Compound; Symmetry; Case; Theory; Remark; Result
TiVB2; P21/c; 2 + 2 superlattice; MS1; -; density of states within about 0.4 eV of the Fermi level 0.411 states/eV per atom
Zr2Ta2Pt4SiGe3; Pm; 1 + 1 superlattice; DFT-PBEsol; -; density of states within about 0.4 eV of the Fermi level 0.475 states/eV per atom
InGaAl2Sb4; No. 16; -; r2SCAN+D3(BJ); -; density of states within about 0.4 eV of the Fermi level 0.352 states/eV per atom
In2Al2N3P; No. 160; -; MGGAC; -; density of states within about 0.4 eV of the Fermi level 0.138 states/eV per atom
Nb4Te4SeS; No. 10; superlattice, 2/2 stacking; GAM; -; density of states within about 0.4 eV of the Fermi level 0.401 states/eV per atom
Hf4Au2AlIn; No. 129; superlattice, 2/2 stacking; DFT-PBEsol; -; density of states within about 0.4 eV of the Fermi level 0.804 states/eV per atom
hcp Sn; P63/mmc; -; DFT-HSE06; -; density of states within about 0.4 eV of the Fermi level 0.466 states/eV per atom
NiPdSi; No. 129; -; DFT (LDA); -; density of states within about 0.4 eV of the Fermi level 0.168 states/eV per atom
Mg2Cd4AlGa; No. 12; superlattice, 2/2 stacking; DFT-PBEsol; doubtful: the cells may differ in a second way, such as a distortion that only some of them made, so their differences needn't come from the stated change; density of states within about 0.4 eV of the Fermi level 0.295 states/eV per atom
CdHgS2; No. 123; superlattice, 3/3 stacking; AM05; -; density of states within about 0.4 eV of the Fermi level 0.335 states/eV per atom
YInN; No. 156; superlattice, 4/4 stacking; DFT-r2SCAN; -; density of states within about 0.4 eV of the Fermi level 0.476 states/eV per atom
CoNiIr4Si4; No. 164; superlattice, 1/1 stacking; DFT-HSE06; -; "density of states within about 0.4 eV of the Fermi level 0.215 states/eV per atom; shear modulus (Hill average) 113.8 GPa; Young's modulus (Hill average) 295.6 GPa; elastic constant C11 381.0 GPa; elastic constant C12 181.2 GPa; elastic constant C13 156.4 GPa"